Calculated properties

At the GGA-PBEsol level, ScNbN2 (P63/mmc) shows a rise of pressure for each kelvin at fixed volume and 300 K by PBEsol of 4.49 MPa/K.
At the GGA-PBEsol level, SrTiN2 (P4/nmm) shows a rise of pressure for each kelvin at fixed volume and 300 K by PBEsol of 2.98 MPa/K and an absolute value of the mean linear thermal expansion at 300 K by PBEsol of 7.9 10⁻⁶/K.
According to GGA-PBEsol, orthorhombic nickel monosilicide (Pnma) has a rise of pressure for each kelvin at fixed volume and 300 K by PBEsol of 4.96 MPa/K.
At the GGA-PBEsol level, Y2PaC2H3 (R-3m) shows a rise of pressure for each kelvin at fixed volume and 300 K by PBEsol of 3.79 MPa/K and an absolute value of the mean linear thermal expansion at 300 K by PBEsol of 9.3 10⁻⁶/K.
At the GGA-PBEsol level, Mg3CuAl3Si2 (P-62m) shows a rise of pressure for each kelvin at fixed volume and 300 K by PBEsol of 3.70 MPa/K.
According to GGA-PBEsol, CaScReH6 (F-43m) has a rise of pressure for each kelvin at fixed volume and 300 K by PBEsol of 5.30 MPa/K.
At the GGA-PBEsol level, HfTi4Ta (P6/mmm) shows a rise of pressure for each kelvin at fixed volume and 300 K by PBEsol of 2.98 MPa/K and an absolute value of the mean linear thermal expansion at 300 K by PBEsol of 7.6 10⁻⁶/K.
According to GGA-PBEsol, LaOsSi3 (I4mm) has a rise of pressure for each kelvin at fixed volume and 300 K by PBEsol of 3.09 MPa/K.